gas-phase dissociative ionization e⁻ + SiF3(NEt2) → SiF2(NEt2)⁺ + F + 2 e⁻ by ωB97M-V//ωB97X-D3(BJ) (remark: not checked against measurements) => thermodynamic threshold energy at 0 K 13.85 eV
dissociative electron attachment to gas-phase CuHCl yielding H⁻ and CuCl by PBE0-D3(BJ)//ωB97X-D3(BJ) (remark: not checked against measurements) => thermodynamic threshold energy at 0 K 0.89 eV